Calculated properties

| compound | space group | case | method | closest gadolinium–tellurium distance, charge state 0 [angstrom] | distance of the Gd atom from the lattice site, charge 0 [angstrom] |
|---|---|---|---|---|---|
| BiSbTe$_3$ | P2/m | gadolinium substituting for antimony, ordered alloy | DD-RSH-CAM | 3.12 | 0.09 |